Calculated properties

Calculations on the formation of the CI2⁺/I⁻ ion pair in electron collisions with free CI3 molecules with r2SCAN-D4//ωB97X-D3(BJ) (remark: not checked against measurements) yield a thermodynamic energy threshold E_thr at 0 K of 6.92 eV.
With RPBE//rev-vdW-DF2, we obtain for TaBr_ads + H_ads -> Ta_ads + HBr_ads on TaSi2(10-12) (Si-terminated) (remark: this method puts whole depositions too far uphill) an energy of reaction with all species adsorbed separately of 2.66 eV.
With r2SCAN on HSE06 geometries, we obtain for the Al(Si)–V(Si) center in Si (charge -1, spin 1, about D3d symmetry, nucleus: Si with 4 Si at 2.36 to 2.39 Å, 4.0 Å from the atom with the most spin, mean of 6 alike) (remark: the ground state is unsure) an atomic spin population (Voronoi partitioning) of 0.012 electrons.
Calculations on polar orthorhombic (Pca21) ZrO2 with Ge on 6.25% of the cation sites ((111) film at -2% biaxial strain, one quasi-random Zr30Ge2O64 cell) with r2SCAN+rVV10 yield an effective coordination number of germanium of 5.4, a mean bond length around Ge of 1.894 Å, an effective coordination number of zirconium of 6.5, a mean bond length around Zr of 2.122 Å, an effective coordination number of oxygen of 3.2 and a mean bond length around O of 2.102 Å.
With r2SCAN ΔSCF, we obtain for Ta(Ga) in InGaZnO4 in P2/m (Ga and Zn ordered in rows, charge +2, atom: O with 1 Ta at 1.85 Å and 2 Zn at 2.03 Å, 1.9 Å from the defect) (remark: such values missed their lab check) an oxygen 1s core-electron binding energy minus its value at the same site in the defect-free lattice of 1.44 eV, an O 1s core-level shift with respect to the site-averaged pristine bulk value of 1.51 eV, an initial-state contribution to the O 1s core-level shift relative to the same site in the perfect crystal of 1.53 eV and a final-state relaxation contribution to the O 1s BE shift from the perfect-lattice value at the same site of -0.09 eV.
Calculations on randomly placed interstitial H atoms in Al3Sc in Pm-3m (2.9 per 100 lattice sites, begun on the site that a DFT search chose) with DFT-PBEsol (remark: the interstitials may not be on their most stable site) yield a smallest nearest-neighbour separation between hydrogen atoms of 2.47 Å, a minimum H–Sc nearest-neighbor distance of 2.03 Å, a minimum H–Al nearest-neighbor distance of 1.84 Å, a smallest nearest-neighbour separation between scandium atoms of 3.95 Å, a minimum Sc–Al nearest-neighbor distance of 2.75 Å and a smallest nearest-neighbour separation between aluminum atoms of 2.77 Å.
With DFT (r2SCAN), we obtain for an In atom (neighbours O at 2.08, 2.08, 2.17, 2.22 and 2.29 Å; H at 2.38 Å; nearest metal Ga at 3.06 Å; 2.38 Å from the defect) at an O vacancy holding two H (charge +1; as H2; the missing O was bonded to 1 In and 2 Ga; nearest metals Ga at 1.9 Å, Ga at 2.2 Å, In at 2.4 Å, Ga at 3.3 Å and Ga at 3.6 Å) in amorphous indium gallium oxide with an atomic In:Ga ratio of 1:5 (remark: not checked against measurements; a learned potential made the glass; this method's Ga and In couplings were 30 to 70% too small in two measured radicals; the isotropic part lacks core polarization; this form is never the stable one in HSE06) an isotropic hyperfine parameter a for In-115 of 226 MHz, a ¹¹⁵In hyperfine interaction along the principal axis of weakest coupling of 212 MHz, a ¹¹⁵In hyperfine coupling tensor principal component (intermediate in magnitude) of 214 MHz and a ¹¹⁵In hyperfine interaction along the principal axis of strongest coupling of 253 MHz.
Calculations on O-deficient, Mg-doped monoclinic Hf0.5Zr0.5O2 (P21/c), 3.12% of cation sites holding Mg and 1.56% of O sites empty for charge neutrality (coherent with the (001) plane of the polar phase at -3% biaxial strain, in its own most stable orientation, one SQS supercell (Zr16Hf15MgO63)) with r2SCAN+rVV10 (remark: not checked against measurements) yield a relative energy (polar Pca2_1 film = 0) of -27.0 meV per formula unit.
With ωB97X-D3(BJ), we obtain for gaseous SiPhF3⁺ (doublet, cation of: trifluoro(phenyl)silane) an energy of zero-point vibrations of 2.680 eV.
Calculations on the RuO4 adsorption complex on OH-covered amorphous HfO2, with 6.7 OH groups/nm² (not dissociated, surface concentration 0.84E14 cm-2) with rev-vdW-DF2//r2SCAN+rVV10 (remark: not checked against measurements; the gap nearly closes, so it's sensitive to the cell and method; one small patch, and a learned potential made the glass) yield an E_ads (negative for stable adsorption) of -0.65 eV.
With harmonic transition-state theory on optB88-vdW//rev-vdW-DF2, we obtain for the reaction CH3CH(CH2)NCHCNC(CH2)CH3* → CH3CH(CH2)NCHCNC(CH2)CH2* + H* on Ni-terminated δ-Ni2Si(100) (axes b < a < c) (remark: the same calculation in rev-vdW-DF2 missed its lab check on barriers) a log10(kf/s⁻¹) at 200 °C of 3.1, a log10(kf/s⁻¹) at 300 °C of 4.7, a log10(kf/s⁻¹) at 400 °C of 5.9 and a log10 of the backward rate constant in site⁻¹ s⁻¹ at 300 °C and unit coverages of 7.5.
With HSE06-D3(BJ)//r2SCAN+rVV10, we obtain for the reaction C7H5O2* + H* → PhCOOH at a full inhibitor layer of benzoic acid (bound by PhCOOH + NH2* → C7H5O2* + NH3; 4.3 per nm²) on a-Si3N4 with an areal density of 4.3 per nm² for NH2 and 4.3 per nm² for NH (cell footprint 1.16 nm²) (remark: r2SCAN+rVV10 missed its lab check on layers' densities and losses; its edge-sharing tetrahedra may be unusually reactive; one patch of a glass that a learned potential made; the saddle may be that of another motion; the slab has a lower form) a reaction barrier of 2.50 eV.
Calculations on a Cl atom (bonded to V; accepting an H bond from O; one of 3 alike) of intact adsorbed VOCl3 on α-cristobalite SiO2(101) with 4.9 single silanols per nm² (coverage 0.61 per nm²) with HSE06 ΔSCF on r2SCAN+rVV10 geometries (remark: not checked against measurements) yield a ΔBE(Cl 2p3/2) vs. Cl bonded to V in VOCl3(g) of -1.27 eV.
Calculations on AgMo6Te6 in C2/m (r2SCAN-optimized geometry with lattice parameters b < c < a) with PBEsol + Boltzmann transport with a constant mean free path (remark: the same calculation in r2SCAN missed its lab check; without dispersion, so weakly bound layers or chains may lie too far apart; the mean Hall coefficient's sign depends on the scattering that is assumed; so anisotropic that a polycrystal's value can lie far from the mean) yield a direction-averaged ordinary low-field Hall coefficient RH at 295 K (negative for electrons) of 6.36 ×10⁻¹⁰ m³/C.
With ωB97M-V/SMD//B3LYP-D4 with no outer waters, we obtain for [TiO(SO4)(H2O)4] in water (distorted octahedral, singlet, ligand bound by 1 sulfuryl O; ligand, in any protonation state: sulfate) a Ti IAO atomic charge of 1.42 e, a SO4 ligand group charge from intrinsic atomic orbital analysis of -1.43 e, an IAO-derived charge on the oxo (=O) ligand of -0.61 e, an IAO group charge averaged over the water ligands of 0.16 e and a maximum hydrogen IAO charge of 0.453 e.
With transition-state theory on r2SCAN+rVV10, we obtain for the reaction O-H* + Mo(NtBu)2(NMe2)2 → O-Mo(NtBu)(NHtBu)(NMe2)2* (Mo(NtBu)2(NMe2)2 = bis(tert-butylimido)bis(dimethylamido)molybdenum) on amorphous MoO3 with 4.1 OH per nm² (a model of molybdenum's native oxide) (1.46 nm² cell, gas at 10 Pa) (remark: this method missed its lab check on sticking probabilities; a lower path may exist; an electron probably moves on adsorption; one patch of a glass that a learned potential made; the adsorbed molecule is an ion; the product can fall back, so it assumes a further step that takes 1 s; with estimated vibrations) a log10 of the net turnover frequency in s⁻¹ at 150 °C, neglecting competing reactions of 3.2, a log10 of the net turnover frequency in s⁻¹ at 250 °C, neglecting competing reactions of 0.9, a log10 of the net turnover frequency in s⁻¹ at 350 °C, neglecting competing reactions of -2.4 and a log10 of the net turnover frequency in s⁻¹ at 450 °C, neglecting competing reactions of -4.7.